First-principles data

* Ba3HfZr2O9 (Cmmm, no. 65): r²SCAN CBM effective mass 0.51 m_0